{"formula": "Ta6IrRh", "sg": "Pm-3", "xc": "PET-OMat-S (machine-learned potential)", "energy of mixing from Ta3Ir and Ta3Rh in the Pm-3n structure [meV/atom]": -0.578}